LAK on r²SCAN geometries predicts that an O atom (bonded to 1 In and 2 Ga; 3.15 Å from the defect) at an O vacancy (charge 0; the missing O was bonded to 1 In and 2 Ga; nearest metals Ga at 1.5 Å, Ga at 1.7 Å, In at 2.4 Å, In at 3.2 Å and Ga at 3.6 Å) in amorphous InGaZnO4 generated with a cooling rate of 3 K/ps (remark: such values missed their lab check; a learned potential made the glass) has a ¹⁷O NMR quadrupolar coupling parameter C_Q of 5.84 MHz.